Computed values

RbMg4PAs2 (P4/mmm) was studied in AM05, where its volume equals 26 Å³ per atom.

Measurements on SnSe (Pnma) find a band gap of 0.9 eV (approximate). beta-SnSe was studied in LDA (remark: doubtful: the gap is so narrow that the bands may be crossed or inverted), where its calculated band gap equals 0.1 eV.

Pb2Mg2SnSe5 (R3m, #160) was studied in PBEsol, where its density equals 6.524 g/cm³, its mean distance to the nearest neighbour equals 2.868 Å, its lattice constant a equals 4.112 Å, its lattice constant c equals 101.9 Å and its mean distance from the Mg site to its 6 nearest neighbours equals 2.784 Å.

As measured, unstrained AgAlSe2 (chalcopyrite, I-42d) has a band gap of 2.55 eV. chalcopyrite AgAlSe2 (I-42d) (+1% uniaxial strain along [001]) was studied in HSE06, where its calculated smallest direct gap equals 2.318 eV, its median energy of the optical transitions equals 6.593 eV, its energy relative to the unstrained cell equals 0.225 meV/atom and its uniaxial stress, positive in tension equals 0.314 GPa.